First-principles data

With optB88-vdW//rev-vdW-DF2, we obtain for CH₃ coadsorbed with acac on Ru(101̄5) (acac preadsorbed at 1.8 nm⁻²) (1.69 nm² cell, acac: acetylacetonate) (remark: the same calculation in rev-vdW-DF2 missed its lab check on clean surfaces; the clean surface's cell may differ in width) a change in adsorption energy from the clean surface (positive if weaker) of 0.00 eV.